Calculated properties

crystal, symmetry, theory, density [g/cm³], energy above competing phases [meV/atom], cohesive energy [eV/atom]
KYbMg2O4 (potassium ytterbium magnesium oxide), P4/mmm, r2SCAN meta-GGA, 5.02, 353, 4.73